DFT results

We ran LDA on Pt2Cu3Ag3 (Fmmm) (remark: doubtful: it includes the strain energy of another functional's geometry) and found that its formation energy referenced to the Pm-3m phases of PtCu3 and PtAg3 is 72.75 meV/atom.
We ran EAM (force field) on AgCu5Pt2 (I4/mmm) (remark: doubtful: the cell and its end members may not have kept one structure) and found that its formation energy referenced to the Pm-3m phases of PtCu3 and PtAg3 is 55.61 meV/atom.